{"formula": "CuAl2PN4", "sg": "I-42m", "case": "(110) surface", "xc": "r2SCAN", "surface formation energy [J m-2]": 2.34}